Simulation summary

r2SCAN run on SiGe (C2/m), (001) surface, 6.7 Å film, hydrogen-capped finished: ionization potential (IP) = 5.18 eV